Computed values

Q: What does GGA-PBEsol give for GeSiO₄ (P4̄2₁m, #113) (+0.5% uniaxial strain parallel to [001]) (remark: without LO-TO splitting)?
A: The highest optical phonon frequency at Γ is 872 cm⁻¹.

Q: What does GGA-PBEsol give for GeSi₅ (I4̄m2, #119) (biaxial ε_∥ = -0.5%, (110) plane) (remark: without LO-TO splitting)?
A: The highest optical phonon frequency at Γ is 499 cm⁻¹.